1. K$_2$TcI$_2$Br$_4$ (space group C2/m): r2SCAN+rVV10 Tc-site μ$_{spin}$ magnitude (incl. SOC) 2.20 μB